DFT results

| Crystal | Symmetry | System | Method | Remark | Result |
|---|---|---|---|---|---|
| YCuMnGe2 | I-4m2 | +0.75% uniaxial strain along [110] | GGA-PBEsol | - | DOS within ~0.2 eV of E_F 0.525 states/eV per atom; DOS spin polarization near E_F -26.51 %; largest single-site spin moment (m_max) 2.895 μ_B; strain-induced change in total energy 0.361 meV atom⁻¹; stress along the uniaxial loading direction (positive for tension) 0.948 GPa |
| YZn2Ga2 | I4/mmm | - | WC | - | DOS within ~0.2 eV of E_F 0.250 states/eV per atom |
| Nb4SiCN2 | Pmm2 | - | r2SCAN meta-GGA | doubtful: the average over energy may be far from the value at the Fermi level itself, and can even change the other way | DOS within ~0.2 eV of E_F 0.409 states/eV per atom |
| TiMo2Sn | Ama2 | - | HSE06 hybrid DFT | - | DOS within ~0.2 eV of E_F 0.288 states/eV per atom |
| Ti4C3N | Cmmm | - | DFT-LDA | - | DOS within ~0.2 eV of E_F 0.230 states/eV per atom |
| Ga5N2P2Sb | R3m | - | GGA-PBEsol | doubtful | DOS within ~0.2 eV of E_F 0.207 states/eV per atom |
| MgGa | Pm-3m | - | HSE06 hybrid DFT | - | DOS within ~0.2 eV of E_F 0.329 states/eV per atom; average v_F 15.75 10⁵ m/s |
| ZrHf3CN3 | Amm2 | - | GGA-PBEsol | - | DOS within ~0.2 eV of E_F 0.261 states/eV per atom; polycrystalline shear modulus in the Voigt-Reuss-Hill approximation 177.5 GPa; Hill Young's modulus E_H 437.0 GPa; Poisson's ratio from the Hill-averaged bulk and shear moduli 0.231; longitudinal sound speed in the polycrystalline material 6.490 km/s; transverse acoustic velocity v_T in polycrystalline form 3.838 km/s |
| Zn4SSe2Te | C2/m | - | r2SCAN meta-GGA | - | DOS within ~0.2 eV of E_F 0.114 states/eV per atom |
| YCu5Sb | P4/mmm | on the lattice of YPd5Sb | v2-sregTM | - | DOS within ~0.2 eV of E_F 0.530 states/eV per atom |
| hexagonal MoP | - | - | mTASK | - | DOS within ~0.2 eV of E_F 0.343 states/eV per atom; average v_F 6.920 10⁵ m/s |
| CaRh2TlGe | I4mm | at 5 GPa | HSE12s | - | DOS within ~0.2 eV of E_F 0.312 states/eV per atom |